Calculations on a 4-layer-thick MoSe2 film with an AbA/CaC/AbA/BaB layer sequence (sites lettered from the bottom, anions in capitals) with rev-vdW-DF2 (remark: not checked against measurements; sensitive to the choice of valence shells) yield an interlayer binding energy (per interface) of 22.73 meV/Å². With PBEsol ΔSCF on r²SCAN+rVV10 geometries, we obtain for a surface O atom (bonded to Si, and to Sc of the adsorbate; 0.4 Å below the adsorbate-free surface's top heavy atom) beside the adsorbed product of the step O-Sc(C5H5)2* + O3 → O-Sc(C5H5)(C5H5O3)* (earlier: ScCp3 binds at O-H and loses Cp as CpH) on α-cristobalite SiO2(101) slab with single (Q3) silanols at a coverage of 4.9 nm⁻² (coverage 0.61 per nm²) (remark: its lab check passed, but had no case like this; the product may have lower forms) a core-level O 1s binding energy (from the vacuum level of the adsorbate-free surface, calibrated to one measured line) of 536.08 eV and a core-level O 1s binding-energy shift (relative to the substrate's own line) of -1.86 eV. Calculations on an In atom (bonded to 5 O; 3.84 Å from the defect) at interstitial H (charge +1; as a hydroxyl; nearest metals Zn at 2.4 Å, In at 2.5 Å, Zn at 2.5 Å, In at 2.6 Å and Zn at 3.0 Å) in amorphous indium-zinc oxide (1:3 In:Zn) with r2SCAN (remark: not checked against measurements; a learned potential made the glass; without the cell's charged background, about 0.2 eV higher per unit of positive charge; with the core hole its sign may differ) yield an initial-state In 1s binding-energy shift (relative to its element's mean in the defect-free film) of 0.17 eV and an initial-state In 1s binding-energy shift (relative to the same atom without the defect) of -0.01 eV. With r²SCAN-D4//ωB97X-D3(BJ), we obtain for the gas-phase dissociative ionization e⁻ + YPhCl2 → YCl2⁺ + Ph + 2 e⁻ (remark: not checked against measurements) a thermochemical threshold energy at 0 K of 9.78 eV. With CCSD(T)//ωB97X-D3(BJ), we obtain for the gas-phase addition WOF4 + H2S → W(OH)(SH)F4 (remark: not checked against measurements) a reaction enthalpy at 298 K of 48.8 kJ/mol. With r2SCAN, we obtain for an O atom (bonded to 2 In and 2 Zn; 3.43 Å from the defect) at an O vacancy holding one H (charge +1; as H on metal; the missing O was bonded to 3 In; nearest metals In at 2.1 Å, In at 2.2 Å, In at 2.6 Å, Ga at 2.7 Å and Ga at 3.2 Å) in amorphous InGaZnO_x (In/Ga/Zn molar ratio 2/1/3) (remark: such values missed their lab check; a learned potential made the glass) a quadrupole coupling C_Q of ¹⁷O of 1.82 MHz and a field-gradient asymmetry η of 0.55. With r²SCAN+rVV10, we obtain for the band of the Hf-O stretch of O bonded to Al and Hf (mixed with the antisymmetric Al-O stretch of O bonded to three Al and Hf; Al-O stretch of O bonded to three Al and Hf; one mode per cell) at the reacting site after the step HfCl3* → HfCl2* + Cl* (earlier: HfCl4 dissociates at its bond to Cl) on α-Al2O3(0001) surface without adsorbates (1.4 nm² cell) (remark: other bonds also changed, which the equation doesn't show; the product may have lower forms; less sure, as it couples to atoms that were held) a share of the named motion in the band of 47 %. Calculations on Cd migration by the vacancy mechanism in TaN [P-6m2] (on N's site, paired with a vacancy of N) with RPBE on r²SCAN geometries (remark: the same calculation in r2SCAN missed its lab check; may not be converged with the cell's size; a structure wasn't relaxed in its final electronic state) yield an activation energy of diffusion at a fixed vacancy concentration of 2.56 eV. Calculations on the reaction RhCp(CO)2* → Rh(CO)2* + (Cp)* on Rh(211) precovered with 11.2 H per nm² (1.78 nm² cell) with optB88-vdW//rev-vdW-DF2 (remark: the same calculation in rev-vdW-DF2 missed its lab check on clean surfaces' barriers; an adsorbate's ring lies on the surface, and has nearly left its metal; only an estimate, as no saddle converged) yield an activation barrier from the adsorbed reactant of 0.61 eV. With r2SCAN, we obtain for an O atom (bonded to 4 In; 3.37 Å from the defect) at an O vacancy holding two H (charge 0; as two H on metals; the missing O was bonded to 3 In and 1 Ga; nearest metals Ga at 2.1 Å, In at 2.2 Å, In at 2.2 Å, In at 2.3 Å and In at 3.6 Å) in amorphous indium-gallium oxide (3:1 In:Ga) (remark: such values missed their lab check; a learned potential made the glass) a quadrupole coupling C_Q of ¹⁷O of -1.84 MHz and a field-gradient asymmetry η of 0.71. With CCSD(T)//ωB97X-D3(BJ), we obtain for the gas-phase ligand exchange CuI + HN(CH3)2 → Cu(N(CH3)2) + HI (remark: the same calculation in ωB97M-V missed its lab check on transition metals' reaction enthalpies) a reaction enthalpy at 298 K of 181.0 kJ/mol. Calculations on the reaction N-H* + GeMe4 → N-GeMe3* + CH4 (first ligand exchange) on β-Si3N4(0001) with 6.0 NH2 and 6.0 NH per nm² (1.50 nm² cell) with HSE06-D3(BJ)//r²SCAN+rVV10 (remark: not checked against measurements) yield an adsorption energy before reaction (negative if bound) of -0.49 eV, a reaction energy (from the separated reactants to the separated products) of -0.69 eV, a reaction energy (from the separated reactants to the adsorbed products, before desorption) of -0.85 eV and a desorption energy of the gaseous product of 0.16 eV. Calculations on upward diffusion of subsurface phosphorus at the Al/Sc-terminated (111) facet of Al3Sc (1.1 P atoms/nm², from its most stable site 2.15 to 4.3 Å deep to that up to 2.15 Å deep) with rev-vdW-DF2 (remark: not checked against measurements; a host atom moved far off its site; metastable, as a structure with a displaced host atom lies over 1 eV lower; the saddle leads to a state with a displaced host atom; not the effective barrier, as the route passes a lower minimum that would trap the atom) yield an energy of the saddle point relative to the starting site (without zero-point energy) of 0.28 eV. With ωB97M-V//ωB97X-D3(BJ), we obtain for gaseous Hf(OMe)4(SMe2) (name: (dimethyl sulfide)tetramethoxohafnium) a S 3p share of the extra electron's orbital in the fragmented anion of 78 %, a C 2p share of the extra electron's orbital in the fragmented anion of 13 %, a H 1s share of the extra electron's orbital in the fragmented anion of 4 % and a root-mean-square radius of the extra electron's orbital in the fragmented anion of 1.9 Å. Calculations on an O dangling bond (backed by one Si) near the interface of SiO2 on Si0.5Ge0.5(001) strained to Si (5.3 Å into the amorphous SiO2 from interface 1, total charge 0, reaction: O-H + H′2 → O-H′ + HH′) with HISS + transition-state theory with a kT/h prefactor (remark: one path at one site in one model; the reactants have a lower arrangement; the same calculation in HSE06 missed its lab check) yield a log10 of the zero-point-corrected forward rate per second (at 125 °C) of -24.5 and a log10 of the zero-point-corrected forward rate per second (at 400 °C) of -9.0. With PBEsol, we obtain for Sb on a Si site at the Si-terminated NiSi2(111)/Ti-terminated TiN(111) coincidence interface (one solute atom per 0.88 nm², matched at 7:12 surface cells, rotated by 10.9°, TiN strained by -2.8% and -2.8%) (remark: the same calculation in r2SCAN missed its lab check; an idealized interface, with no sites tried inside the TiN; the conductor would break within itself first) a Rice-Wang change in the work of separation per solute atom (negative if embrittling) (solute on the TiN fracture surface) of -1.95 eV. With HSE06, we obtain for Zn substituting for Ga adjacent to interstitial Li (Zn_Ga–Li_i) in GaN (in its lowest form at each charge) (remark: not checked against measurements) a change in formation energy at a hydrostatic volume change of -1.5% (charge 0) of 108 meV, a change in formation energy at a hydrostatic volume change of +1.5% (charge 0) of -106 meV, a change in formation energy at -2% biaxial strain in the (001) plane (charge 0) of 233 meV, a change in formation energy at +2% biaxial strain in the (001) plane (charge 0) of -230 meV, a change in formation energy at -1% strain under uniaxial stress along [100] in the most favourable orientation (charge 0) of 33 meV and a change in formation energy at +1% strain under uniaxial stress along [100] in the most favourable orientation (charge 0) of -42 meV. With HSE06, we obtain for interstitial Ti in HfSiO4 [I41/amd] (with the pure elements as reservoirs) (remark: a lower state may be missing; a hybrid suits this metal reservoir poorly; not checked against measurements) a formation energy with Fermi level at valence band top (charge -1) of 10.53 eV and a formation energy with Fermi level at valence band top (charge -2) of 16.37 eV. With r²SCAN+rVV10, we obtain for the reaction CoCl* + F* + HCl(g) → CoCl2* + HF(g) at a top Co atom (originally bonded to 5 F) on (110) surface of CoF2 (1.25 nm² cell) (remark: not checked against measurements; a structure isn't fully relaxed) a reaction energy of the ligand's uptake of -0.31 eV. With r²SCAN on HSE06 geometries, we obtain for Zr substituting for Hf adjacent to a vacancy on the O sublattice (Zr_Hf–V_O) in orthorhombic HfO2 [Pca2_1] (charge +1, spin 1/2, on the O site with 3 Hf at a mean 2.10 Å, about C1 symmetry, nucleus: O with 3 Hf at 2.05 to 2.14 Å, 3.2 Å from the atom with the most spin) (remark: the electron may be partly the host's own) a quadrupole coupling eQVzz/h of ¹⁷O of 1.22 MHz and a net spin on the atom (in its Voronoi cell) of 0.047 electrons. With DD-r²SCAN, we obtain for Bi on Y's site in cubic Y2O3 [Ia-3] (on the Y site with 6 O neighbours at a mean 2.28 Å, net spin 1 μB at charge +1 and 0 μB at charge 0) (remark: one charge is never the lowest (negative U); such values missed their lab check) an emission width at 0 K (electron capture at charge +1) of 0.64 eV. With HISS, we obtain for an O-vacancy–2F complex near the interface of an amorphous HfO2 overlayer on monolayer WS2 (1.1 Å into the amorphous HfO2 from interface 1) (remark: one site in one model; shallow levels aren't counted) a stable charge across the gap of monolayer WS2 of 0.00 e. Calculations on an O atom (bonded to 2 In and 2 Zn; 2.53 Å from the defect) at an O vacancy (charge +2; the missing O was bonded to 1 In and 3 Zn; nearest metals Zn at 1.8 Å, In at 2.5 Å, Zn at 2.5 Å, Zn at 2.6 Å and In at 3.3 Å) in amorphous indium-zinc oxide (1:2 In:Zn) with r2SCAN (remark: such values missed their lab check; a learned potential made the glass; includes a lasting rearrangement of the glass) yield a quadrupole coupling C_Q of ¹⁷O of 3.44 MHz and a field-gradient asymmetry η of 0.70. With r²SCAN+rVV10, we obtain for the removal of one surface atom as GeI(g) on initially clean Ge(100)-p(2×2) with buckled dimers after adsorption of 12.5 I atoms per nm² (1.28 nm² cell) (remark: not checked against measurements; a lower structure may exist; a rebuilt layer, which a real surface needn't reach; an upper bound; may include the layer's own relaxation) a removal energy (at the easiest site found, with any ligands taken from the surface) of 2.42 eV. Calculations on antipolar orthorhombic (Pbca) Hf0.5Zr0.5O2 with Ta on 12.5% of the cation sites and N on 6.25% of the anion sites (stress-free, one quasi-random Hf14Zr14Ta4O60N4 cell) with r²SCAN+rVV10 yield a volume per cation site of 32.98 Å³. With HSE06, we obtain for oxygen interstitial defect in amorphous In-Ga-Zn oxide of metal composition In:Ga:Zn = 2:1:1 (at a site where it rests at charge 0 as a peroxide ion, with O bonded to In at 2.12 Å, In at 2.22 Å, and O bonded to Zn at 2.01 Å, In at 2.16 Å, Fermi level at the conduction band minimum, against ½O2) (remark: a learned potential made the glass; not checked against measurements, and a related check on crystals missed; one site in one model) a formation energy (charge -2) of -0.12 eV. Calculations on V_O near the HfO2/GaAs(001) interface (Ga-terminated GaAs) (3.5 Å into the amorphous HfO2 from interface 2, the lower cation-terminated (001) face of GaAs against HfO2, at a site bonded to 2 Hf, Fermi level at the VBM of GaAs, against O2 molecules) with r2SCAN (remark: one site in one model; not checked against measurements) yield a formation energy (charge +1) of 4.72 eV. Calculations on the adsorbed product of the step O-SnBr3* + H2O → O-SnBr2(OH)* + HBr (earlier: SnBr4 binds at O-H and loses Br as HBr) on amorphous InGaZnO4 with a surface OH density of 6.9 nm⁻² (coverage 0.86 per nm²) with r²SCAN on r²SCAN+rVV10 geometries (remark: one small patch, and a learned potential made the glass; the surface is metastable, as it has a lower form; the product may have lower forms) yield a shift of the vacuum level by the adsorbate (relative to the adsorbate-free surface) of 0.70 eV. With HSE06, we obtain for Ge on a lattice site adjacent to S on a lattice site (Ge_C–S_C) in diamond (C) (charge -1, spin 1/2, about Cs symmetry, nucleus: C with 4 C at 1.51 to 1.59 Å, 4.17 Å from the atom with the most spin, mean of 2 alike) an isotropic ¹³C hyperfine coupling a of 23.1 MHz, an axial ¹³C hyperfine coupling b (A∥ = a + 2b) of -0.41 MHz, a net spin on the atom (in its Voronoi cell) of 0.014 electrons, a net s spin on the atom (in its PAW sphere) of 0.003 electrons and a net p spin on the atom (in its PAW sphere) of -0.001 electrons. With r2SCAN, we obtain for F-doped InGaZnO4 (R3m, 1% of O sites, 4.9×10²⁰ cm⁻³) (crystal with Ga and Zn in separate layers, periodic array of neutral dopants, site beside 1 Ga and 3 Zn, at the undoped r2SCAN lattice, site symmetry 3m, no spin-orbit coupling) (remark: the same calculation in HSE06 missed its lab check; another form is close in energy, and other methods may prefer it) a calculated change in the band gap on doping (between the host-like band edges) of -0.006 eV. With r²SCAN with a full core hole, we obtain for an O atom (neighbours Zn at 1.98 Å (which has 4 O), In at 2.11 Å (5 O), In at 2.11 Å (6 O)) in amorphous InGaZnO_x (In/Ga/Zn molar ratio 2/3/1) (defect-free, quenched sample 8, 1 eV broadening, energy scale calibrated to ZnO's measured peak) (remark: such values missed their lab check; a learned potential made the glass) an onset of the O K-edge absorption (where the cross-section reaches 0.25 Mb) of 531.13 eV, a centroid of the O K-edge absorption (over 528 to 548 eV) of 538.15 eV, a peak energy of the O K-edge absorption (1st of 5 peaks) of 532.3 eV, a peak energy of the O K-edge absorption (2nd of 5 peaks) of 535.9 eV, a peak energy of the O K-edge absorption (3rd of 5 peaks) of 537.6 eV and a peak energy of the O K-edge absorption (4th of 5 peaks) of 540.1 eV. With DD-PBE0 on HSE06 geometries, we obtain for Ag substituting for Zn adjacent to N substituting for O (Ag_Zn–N_O) in ZnO (charge +2, spin 1, about Cs symmetry) a net spin on all the Ag atoms of 0.14 electrons, a net spin on all the N atoms of 1.12 electrons, a net spin on all the O atoms of 0.62 electrons and a net spin on all the Zn atoms of 0.12 electrons.